Simulation summary

SiO$_{2}$/Si(001) (model 2), Si atom (bonded to 3 O at 1.61 to 1.63 Å and 1 Si at 2.33 Å; 3.1 Å from the defect's centre; 0.6 Å into the amorphous SiO2 from the interface) at a Si dangling bond (backed by three O) (charge 0; spin moment 1 μB; 2.6 Å into the amorphous SiO2 from the interface) in a stack by r²SCAN ΔSCF on HSE06 geometries (remark: atoms' shifts narrowly missed their lab check; one small model of the interface; the mean of any spin-split line; the frozen core made Si's shifts 12% too large in test molecules) -> E$_{B}$(Si 2p, with defect) − E$_{B}$(Si 2p, same atom without defect) 0.00 eV